DFT results

At the r2SCAN with half a core hole level, an O atom (of a hydroxyl; neighbours Ga at 1.97 Å (which has 5 O), Ga at 1.99 Å (5 O), Zn at 2.37 Å (5 O); H at 0.990 Å; 0.99 Å from the defect) at interstitial H (charge +1; as a hydroxyl; nearest metals Ga at 2.3 Å, Ga at 2.5 Å, Ga at 2.5 Å, In at 2.6 Å and Zn at 3.0 Å) in amorphous mixed oxide of indium, gallium and zinc in the atomic proportions 2:2:1 (remark: such values missed their lab check; a learned potential made the glass) shows an O K-edge absorption onset shift relative to the same atom without the defect of 2.07 eV and an O K-edge XAS spectral centroid relative to that of the same atom in the absence of the defect of 1.27 eV.
At the r2SCAN level, an In atom (with a share of the trapped electrons; neighbours O at 2.13, 2.15, 2.16 and 2.18 Å; nearest metal Ga at 2.55 Å; 2.09 Å from the defect) at an O vacancy (charge 0; the missing O was bonded to 2 In and 1 Ga; nearest metals Ga at 1.4 Å, In at 2.1 Å, In at 2.5 Å, Ga at 2.9 Å and Ga at 3.3 Å) in amorphous In-Ga-O with In:Ga = 1:2 (remark: such values missed their lab check, which had only other elements; a learned potential made the glass; the sign means little, as η is near 1) shows a quadrupole coupling constant C_Q of ¹¹⁵In of 245 MHz and a quadrupolar asymmetry parameter ηQ of 0.97.
At the HSE06 (partly with r2SCAN force constants) + T-matrix and Boltzmann transport level, the Mn_Si defect in Si (1 × 10^20 defects per cm^3, each with charge +1 and 2 unpaired electrons, no phonon scattering by free carriers) (remark: the same calculation in r2SCAN missed its lab check on dopants that give free carriers; leaves out scattering by the defect's spin or reorientation; from a small supercell, whose images affect the defect strongly) shows a LTC at 300 K with the defect modelled solely by its mass difference ΔM of 133 W/m·K and a phonon thermal conductivity at 300 K with defect-induced force-constant changes but no mass difference of 83.6 W/m·K.
According to r2SCAN, an In atom (bonded to 5 O; 3.36 Å from the defect) at interstitial H (charge +1; as a hydroxyl; nearest metals Ga at 2.4 Å, Zn at 2.5 Å, In at 2.6 Å, In at 3.1 Å and Zn at 3.1 Å) in InGaZnO4 (amorphous, quench rate = 3 K/ps) (remark: such values missed their lab check, which had only other elements; a learned potential made the glass) has a quadrupole coupling constant C_Q of ¹¹⁵In of 213 MHz and a quadrupolar asymmetry parameter ηQ of 0.78.
At the ωB97M-V//ωB97X-D3(BJ) level, the gas-phase dissociative electron attachment e⁻ + Zr(NHtBu)(OMe)3 → Zr(NHtBu)(OMe)2 + OCH3⁻ (remark: not checked against measurements) shows a thermochemical threshold Eth(0 K) of 3.38 eV.
At the PBEsol ΔSCF on r2SCAN+rVV10 geometries level, a surface Co atom (bonded to H and 9 Co, and to Si of the adsorbate; 0.1 Å above the adsorbate-free surface's top heavy atom; one of 3 alike) beside the adsorbed product of the step SiH2* → SiH* + H* (earlier: SiH4 dissociates at its bond to H, then the fragment gives H to the face) on clean Co(0001) (coverage 1.19 × 10¹⁴ cm⁻²) (remark: its lab check passed, but had no case like this; the product may have lower forms; about the mean of a spin-split line) shows a Co 2p3/2 binding energy shift relative to the substrate peak of -0.07 eV.
At the r2SCAN with a full core hole level, an O atom (neighbours Ga at 1.88 Å (which has 4 O), Ga at 1.93 Å (4 O), In at 2.13 Å (6 O); 1.45 Å from the defect) at an O vacancy (charge +2; the missing O was bonded to 1 In and 2 Ga; nearest metals Ga at 1.7 Å, In at 2.3 Å, Ga at 2.9 Å, Ga at 3.0 Å and In at 3.5 Å) in amorphous In-Ga-Zn oxide (In:Ga:Zn = 3:2:1) (remark: such values missed their lab check; a learned potential made the glass) shows an O K-edge absorption onset shift relative to the same atom without the defect of -0.07 eV and an O K-edge XAS spectral centroid relative to that of the same atom in the absence of the defect of -0.32 eV.
At the r2SCAN+rVV10 on r2SCAN geometries level, Rh_i in amorphous GeSe2 (defect charge +1, EF at mid-gap, mean over cells (lowest-energy site in each)) (remark: not checked against measurements; a learned potential made the glass; the guest binds to a flaw of the glass in some cells) shows a solution energy with respect to elemental bulk Rh of -0.69 eV and a formation energy with μ_Rh set to the energy of an isolated Rh atom of -6.47 eV.
According to HISS, F-doped amorphous Ga-Zn-O (one F_O, Ga:Zn = 1:1) (site: O, original bond lengths: O–Ga 1.85 and 1.89 Å, O–Zn 2.12 and 2.25 Å) (remark: a learned potential made the glass; not checked against measurements; one site in one model) has a reaction energy ΔE for V_O (charge 0) + ½F2 → filled site (charge +1) with EF at the conduction band minimum (negative if favourable) of -3.98 eV and a reaction energy ΔE for V_O (charge +2) + ½F2 → filled site (charge +1) with EF at the conduction band minimum (negative if favourable) of -5.74 eV.
According to PBEsol on r2SCAN+rVV10 geometries, a shorted capacitor of tetragonal (P42/nmc) ZrO2 (100) between RuAl(110) electrodes (8 cation planes thick, clamped to the polar phase's lattice, pseudocubic indices, fourfold axis in the plane along the polar phase's long axis, CsCl-type RuAl strained to fit the film, abrupt single-domain model) (remark: not checked against measurements) has a strength of the electric field in the film perpendicular to its plane of 0.1 MV/cm.
According to r2SCAN+rVV10//rev-vdW-DF2, the elementary step HCOOH* → CHOH* + O* on EtCp-covered Rh(211) (1.7 EtCp nm⁻²) (in-plane cell area 1.78 nm²) (remark: the same calculation in rev-vdW-DF2 missed its lab check on clean surfaces' barriers; the slab's lower magnetic state isn't used; the clean surface's cell may differ in width) has an ETS(covered) − ETS(clean), both relative to the gas phase of -0.06 eV.
According to PBEsol, Ir on Pd's site at the 1/2⟨110⟩ edge dislocation in Pd in Fm-3m (dislocation with b = 1/2⟨110⟩ lying along ⟨112⟩ in the (111) slip plane, defect–image distance 9.5 Å along the line) has a dNN(Ir) in the bulk of 2.72 Å and a net charge on the iridium atom from Löwdin population analysis, in the bulk of 0.18 e.
According to r2SCAN+rVV10 on rev-vdW-DF2 geometries, an ordered monolayer of the alcohol C10H5F17O (R-OH → RO* + H*, R = 1H,1H,2H,2H-perfluorodecyl, H* on a surface anion) on bare rutile TiO2(110) (2.09 molecules per nm², 2 per cell) (remark: this kind of calculation missed its lab check; sensitive to the slab's thickness; such changes were mostly too negative) has a work function change upon coating (vacuum level shift, no band bending) of -0.72 eV.
According to r2SCAN, substitutional Ti at the Ru site of the Σ5 (210)[001] symmetric tilt grain boundary in CsCl-type RuAl (Ru substitutional site, 2.8 Å off the boundary plane, 1 solute/1.19 nm²) (remark: not checked against measurements) has an E_seg relative to a substitutional site in bulk RuAl (negative if bound) of -0.69 eV.
At the DD-r2SCAN level, the C_O defect in ferroelectric orthorhombic HfO2 (O site, CN = 4 (Hf), d_avg = 2.18 Å, M = 0 μB (q = +6), 1 μB (q = +5), metastable at q = +5) (remark: it has rearranged away from the named sites; one charge is never the lowest (negative U); an unsure charge correction; a lower structure may be missing) shows a (+6/+5) CTL above the VBM of 4.63 eV and a (+6/+5) CTL below the CBM of 2.24 eV.
According to rev-vdW-DF2, Re on Mo's site beside O on Se's site in free-standing monolayer 2H-MoSe2 (remark: a lower bound, as the guest's own compounds aren't counted; not checked against measurements) has a formation energy in the neutral charge state (Mo-rich limit, μ_Re from hcp Re, μ_O from O2 gas) of -0.62 eV and a formation energy in the neutral charge state (Se-rich limit, μ_Re from hcp Re, μ_O from O2 gas) of -1.54 eV.
According to DD-PBE0 on HSE06 geometries, O_i-Si_Hf in ordered Hf0.5Zr0.5O2 in Pc (polar orthorhombic phase, Hf and Zr in alternate (001) planes, charge -1, spin 1/2, about C1 symmetry, nucleus: Zr with 8 O at 2.10 to 2.39 Å, 2.14 Å from the atom with the most spin) (remark: this charge is never the stable one; the isotropic part lacks core polarization) has a ⁹¹Zr dipolar hyperfine term T (A∥ = a_iso + 2T) of -0.42 MHz.
According to PBEsol ΔSCF on r2SCAN+rVV10 geometries, an O atom (in C7H12HfNO; bonded to H and Hf, and to La of the surface; accepting an H bond from O) of the adsorbed product of the step O-Hf(C5H5)(NMe2)2* + H2O → O-Hf(C5H5)(NMe2)(OH)* + HNMe2 (earlier: HfCp(NMe2)3 binds at O-H and loses NMe2 as HNMe2) on hydroxylated hexagonal La2O3(0001) surface at a coverage of 10.0 OH nm⁻² (coverage 0.83 × 10¹⁴ cm⁻²) (remark: its lab check passed, but had no case like this; one of several forms of this termination; the surface is metastable, as it has a lower form; the product may have lower forms; a little less sure, as it converged slowly) has an O 1s core ionization energy (relative to the vacuum level of the surface with no adsorbate, calibrated using one experimental peak) of 535.05 eV.
At the DD-PBE0 level, one H substituting for O in amorphous In-Sn-Zn oxide (In:Sn:Zn = 4:1:1) (at EF = E_CBM, against ½O2 and ½H2) (remark: a learned potential made the glass; not checked against measurements) shows a root-mean-square deviation of the formation energy from its site average, charge +1 of 0.42 eV.
At the r2SCAN+rVV10 level, the reaction Zn-O + HF → Zn-F + H-O of one molecule with one Zn-O bond in ZnSnO3 (amorphous) (averaged over 3 representative bonds) (remark: this method missed its lab check on reaction energies; a learned potential made the glass; the search is unsure in glasses with a metal; many such bonds gave no path; at some sites the attacked bond doesn't fully break; at some sites it includes a lasting rearrangement of the glass) shows an E(product) − E(empty glass) − E(free molecule) of -0.15 eV.
At the HSE06 on r2SCAN+rVV10 geometries level, La/Ta co-substituted Pca2₁ ZrO2 (La on 6.25% of cation sites, Ta on 6.25% of cation sites) (ε = -2% (biaxial), (001) film, Zr28La2Ta2O64 SQS supercell, uniform P reversal, oxygen moving across the cation planes via a Pbcm structure) shows a calculated bandgap energy (at the transition state) of 5.09 eV.
At the BEEF-vdW on rev-vdW-DF2 geometries level, an ordered monolayer of the phosphonic acid C6H2F5O3P (R-PO(OH)2 → RPO3H* + H*, R = pentafluorophenyl, H* on a surface anion) on clean wurtzite ZnO(10-10) slab (3.98 molecules per square nanometre, with 2 in the computational cell) (remark: this kind of calculation missed its lab check; such changes were mostly too negative; protons moved, so the layer isn't quite the equation's product) shows a work function change upon coating (vacuum level shift, no band bending) of 1.30 eV.
At the rev-vdW-DF2//r2SCAN+rVV10 level, the etch step SF6(g) → 3 F (each on 1 Ni) + SF3 (near the surface, with no covalent bond to it), where the SF3 is held as a cation (SF6 breaking its S-F bond) on clean Ni(111) (surface area of 0.83 nm² per cell) (remark: not checked against measurements) shows a reaction barrier with respect to the adsorbed reactant of 0.31 eV, an apparent activation barrier relative to the separated reactants of 0.14 eV, a reverse activation barrier, Ea,rev of 2.03 eV and an overall barrier (largest rise from any state to a later one) of 0.31 eV.
According to optB88-vdW//rev-vdW-DF2, dissociation of adsorbed SiH3N(CH3)2 into SiH2N(CH3)2* and H* on the Ni/Si-terminated (111) surface of NiSi at an EtCp precoverage of 1.9 nm⁻² (in-plane cell area 1.54 nm²) (remark: the same calculation in rev-vdW-DF2 missed its lab check on clean surfaces' barriers; the saddle has no imaginary mode on a rigid slab; the saddle is mainly another motion than the bond's breaking) has a reaction barrier measured from the adsorbed reactant of 0.16 eV.